Simulation summary

Formula, Case, Theory, Remark, Energy barrier for moving the defect-free domain wall over the same wall area [eV]
"Y on the Hf sublattice at the 180° domain boundary on (010) in polar orthorhombic HfO2 (Pca2_1, No. 29)", "same tetragonal distortion in both domains, no polar-layer offset, q = -1, defect at nonpolar parent coordinates (0, 0, 0), 53 Å² of DW per defect, DW motion without O leaving its cation tetrahedron", HSE06 on r2SCAN+rVV10 geometries, not checked against measurements, 0.254